DFT results

The (1 0 2) face of orthorhombic Sc₂Se₃ (space group #70) was studied in DFT-r2SCAN, where its surface energy equals 0.58 J/m2.
Within r2SCAN+rVV10, the (1 0 0) face of AlSb is found to have a surface energy of 0.99 J/m2.